Calculated properties

KLiTiN2 in C2/m, #12
functional: r²SCAN shifted to the HSE06 gap
direct absorption edge (α = 1 μm⁻¹): 3.36 eV
calculated absorption onset energy minus bandgap: 0.37 eV
direct absorption edge (α = 10 μm⁻¹): 3.59 eV
coefficient of direct absorption for 589 nm light: 0.00 per μm
limiting efficiency of a 0.5-micrometre-thick solar cell based on the direct absorption spectrum: 1.7 %

YOBr in P4/nmm, #129
functional: r²SCAN+rVV10 shifted to the HSE06 gap
direct absorption edge (α = 1 μm⁻¹): 6.11 eV
calculated absorption onset energy minus bandgap: 0.47 eV
direct absorption edge (α = 10 μm⁻¹): 6.45 eV
coefficient of direct absorption for 589 nm light: 0.00 per μm
limiting efficiency of a 0.5-micrometre-thick solar cell based on the direct absorption spectrum: 0.0 %

LiFe(CO3)(SO4) in P21
functional: r²SCAN+U shifted to the HSE06 gap
direct absorption edge (α = 1 μm⁻¹): 3.71 eV
calculated absorption onset energy minus bandgap: 0.39 eV
direct absorption edge (α = 10 μm⁻¹): 4.50 eV
coefficient of direct absorption for 589 nm light: 0.00 per μm
limiting efficiency of a 0.5-micrometre-thick solar cell based on the direct absorption spectrum: 1.0 %

Li2CaMnCl6 in R3
functional: r²SCAN+U shifted to the HSE06 gap
direct absorption edge (α = 1 μm⁻¹): 6.39 eV
calculated absorption onset energy minus bandgap: 0.58 eV
direct absorption edge (α = 10 μm⁻¹): 6.49 eV
coefficient of direct absorption for 589 nm light: 0.00 per μm
limiting efficiency of a 0.5-micrometre-thick solar cell based on the direct absorption spectrum: 0.0 %